{"compound": "amorphous In-Ga-Zn-O (In:Ga:Zn = 1:3:6)", "system": "O atom (bonded to 2 Ga and 1 Zn; 3.25 Å from the defect) at an O vacancy (charge 0; the missing O was bonded to 1 Ga and 3 Zn; nearest metals Zn at 1.5 Å, Ga at 2.2 Å, Zn at 2.4 Å, Zn at 2.6 Å and Ga at 3.1 Å)", "method": "DFT (r2SCAN)", "remark": "such values missed their lab check; a learned potential made the glass; it may ionize in a larger cell", "¹⁷O QCC (C_Q) [MHz]": 6.07, "EFG tensor asymmetry": 0.12}